Task: estimate the vdW-DF-C09 result for tetragonal Rb2Al2PbSn in P4mm, #99.
Answer: volume per atom 32.0 Å³/atom

Q: What does r²SCAN give for ZnAl2SnN4 in Pm (-1% biaxial strain in the (001) plane)?
A: The cell length a is 5.230 Å, the b is 3.204 Å, the unit-cell parameter c is 5.620 Å, the ρ is 5.184 g/cm³, the avg. NN distance rNN is 1.911 Å and the d_min(Al–first shell) is 1.856 Å.

Task: estimate the r²SCAN result for InGeP in P3m1.
Answer: calculated Eg^dir 0.302 eV

Task: estimate the PET-OMAD-S (machine-learned potential) result for Hf5NbAl2C4 in P3m1.
Answer: lowest optical phonon frequency at Γ (imaginary shown as negative) 42.72 cm^-1

Q: What does r²SCAN give for trigonal Li2SnF6 in P321, #150 (under biaxial strain of +2% in the (10-10) plane)?
A: The total energy per atom referenced to zero strain is 2.060 meV atom⁻¹ and the ⟨σ∥⟩ (tension positive) is 1.396 GPa.

Task: estimate the GGA-PBEsol result for triclinic Cu2ZnSnSe2Te2 in P1, #1 (P1 configuration, 50% heteroatomic pairs).
Answer: E_f -0.21 eV per atom

Task: estimate the vdW-DF3-opt2 result for orthorhombic Sc4Sb3Se in Cmmm, #65 (under biaxial strain of +1% in the (001) plane).
Answer: volume per atom 24.0 Å³/atom

Q: What does AM05 give for tetragonal Hf2ZrPbO8 in P-42m, #111?
A: The me* is 0.90 m_e.

Task: estimate the r²SCAN result for triclinic CdMgZn3O5 in P1, #1 (+1.2% [010] uniaxial strain).
Answer: total energy per atom referenced to zero strain 0.574 meV atom⁻¹ and uniaxial stress (tension positive) 1.257 GPa

Q: What does SevenNet-0 (machine-learned potential) give for tetragonal Cu3Fe7Ni2Pd2 in P4mm, #99?
A: The E_f is 0.08 eV per atom.

Task: estimate the vdW-DF-cx result for rhombohedral KNaLiAg3P2 in R3m, #160.
Answer: directional harmonic mean hole mass ⟨1/mh*⟩⁻¹ 0.217 m_e

Task: estimate the LDA result for Sc4RuIr in I422 (at 4 GPa).
Answer: volume per atom 18.2 Å³/atom